First-principles data

According to r2SCAN+rVV10, Mg(101̄0) on a Zr(101̄0) substrate, coincidence cell 2 has a work of separation of 2.15 J/m², a shortest distance across of 2.90 Å and a contact potential of -0.269 eV.

At the a dielectric-dependent hybrid+SOC level, the AgNbO₃/SrSnO₃ heterojunction, strained to AgNbO₃ (001) shows a hole barrier from the first layer into the second of 1.47 eV, a calculated first layer's gap of 2.26 eV and a calculated second layer's gap of 4.66 eV.

At the r2SCAN+rVV10 with HSE06 band edges level, P6/mmm TaB2(10-11) on P3121 B2O3(01-11) (remark: this method failed a lab check: a barrier's change between two metals on one substrate) shows an electron barrier of 3.10 eV and a hole barrier of 5.42 eV.

According to r2SCAN+rVV10, monoclinic CuGe₂As₃(131̄) (No. 9) has a surface energy of 0.8 J/m².

According to r2SCAN+rVV10 with HSE06 band edges, a film of Sr₂B₂O₅(001) on CuGaSe₂(110) has a valence offset (film less substrate) of -3.55 eV and a conduction offset (film less substrate) of 1.25 eV.

According to r2SCAN+rVV10 with HSE06 band edges, Y₃GaO₆(110) with a ScB₂(112̄0) overlayer (remark: this method failed a lab check: a barrier's change between two metals on one substrate) has an electron barrier of 1.08 eV and a hole barrier of 4.36 eV.

At the HSE06+SOC level, the Cd₀.₃₁₂₅Zn₀.₆₈₇₅Se/Hg₀.₁₈₇₅Zn₀.₅₆₂₅Mg₀.₂₅Se heterojunction, strained to Zn₀.₇₅Cd₀.₂₅Se (001) shows an electron barrier from the first layer into the second of -0.113 eV, a hole barrier from the first layer into the second of 0.0679 eV, a calculated first layer's gap of 1.91 eV and a calculated second layer's gap of 1.86 eV.

At the r2SCAN level, monoclinic Be₂ZnSe₃ (No. 9) shows a volume of 19 Å³ per atom.

According to r2SCAN+rVV10, a film of V(110) on LiF(001) (remark: this method failed a lab check: a work of adhesion's change between two substrates) has a work of separation of 0.330 J/m², a work of adhesion (at most twice the metal's surface energy) of 0.329 J/m² and a contact angle of 153 degrees.

According to r2SCAN+rVV10 with HSE06 band edges, a film of Ca₂GeO₄(100) on La₂SiO₅(100) has a valence offset (film less substrate) of -0.385 eV and a conduction offset (film less substrate) of -1.17 eV.

According to a dielectric-dependent hybrid+SOC, BaSnO3/KNbO3 on SrZrO3(001) has a hole barrier from the first layer into the second of -0.642 eV, a calculated first layer's gap of 3.14 eV and a calculated second layer's gap of 2.67 eV.

At the r2SCAN+rVV10 with HSE06 band edges level, Cu₂HgSiS₄(010) with a TiN(100) overlayer (remark: this method failed a lab check: a barrier's change between two metals on one substrate) shows an electron barrier of 0.627 eV and a hole barrier of 1.01 eV.

According to r2SCAN+rVV10 with HSE06 band edges, a film of RbAu(110) on Si(111) has a valence offset (film less substrate) of 0.236 eV and a conduction offset (film less substrate) of -0.699 eV.

According to r2SCAN+rVV10, AlB2-type YSi₂(101̄0) on a GaAs(110) substrate, coincidence cell 4 has a shortest distance across of 2.34 Å and an interface dipole of 0.380 eV.

At the a dielectric-dependent hybrid+SOC level, the LaSc₀.₅Al₀.₅O₃/Sr₀.₅Ba₀.₅GeO₃ heterojunction, strained to LaGaO₃ (001) (remark: this method failed a lab check: barrier for electrons) shows an electron barrier from the first layer into the second of -4.89 eV.

At the r2SCAN+rVV10 with HSE06 band edges level, a film of Ca₄Al₆O₁₃(100) on Ba₅Sb₄(100) shows a valence offset (film less substrate) of -3.54 eV and a conduction offset (film less substrate) of 1.34 eV.

According to r2SCAN+rVV10, MgTi₂O₅(001) on a MgI₂(0001) substrate has a work of separation of 0.281 J/m², a shortest distance across of 3.22 Å and an interface dipole of 0.372 eV.

According to r2SCAN+rVV10 with HSE06 band edges, a film of SrNb₂O₆(010) on CaHBr(001) has a valence offset (film less substrate) of -0.521 eV and a conduction offset (film less substrate) of -1.17 eV.

According to r2SCAN+rVV10, ZnSiO₃(100) on a Ge₂ON₂(010) substrate has a work of separation of 2.04 J/m², a shortest distance across of 1.76 Å and an interface dipole of -0.691 eV.

At the r2SCAN+rVV10 level, Fm-3m Ir(111) on Fd-3m ZrW2(111) shows a work of separation of 6.52 J/m², a shortest distance across of 2.68 Å and a contact potential of 0.572 eV.

According to r2SCAN+rVV10, Fm-3m Cu(100) on P4/nmm ZrSiS(001), fit 2 has a work of separation of 1.44 J/m², a shortest distance across of 2.20 Å and a contact potential of -0.242 eV.

At the r2SCAN+rVV10 level, XeF₃(111̄) on a BaSnO₃(100) substrate shows a work of separation of 0.865 J/m², a shortest distance across of 1.97 Å and an interface dipole of 0.812 eV.

According to r2SCAN+rVV10, I4/mmm Mn3Ga(112) on P4/mmm FePt(101) has a work of separation of 3.95 J/m², a shortest distance across of 2.63 Å and a contact potential of -0.202 eV.

At the r2SCAN+rVV10 level, Fm-3m Cu(111) on I-42d ZnSiAs2(110) (remark: this method failed a lab check: work of separation) shows a work of separation of 1.89 J/m².